When Cu migration by the interstitial mechanism in TaN (space group P-62m) is calculated with r²SCAN, the Bader atomic charge of copper in the transition-state configuration is -0.06 e, the transition-state copper magnetic moment is 0 μ_B, the V_rel (saddle point) is 15.0 Å3, the nearest copper-nitrogen distance at the transition state is 1.78 angstrom and the nearest copper-tantalum distance at the transition state is 2.12 angstrom.
When HCHO* → CH2* + O* on acac-precovered Ru(0001) (2.5 acac/nm²) (1.59 nm² cell, acac: acetylacetonate) is calculated with harmonic transition-state theory on optB88-vdW//rev-vdW-DF2 (remark: the same calculation in rev-vdW-DF2 missed its lab check on clean surfaces' barriers; the barrier may be too high, as the path starts above the reactants' lowest state; any barrier to entering the layer is left out), the log10 of the reactive sticking probability at 300 °C, assuming no blocking by the layer is -2.0.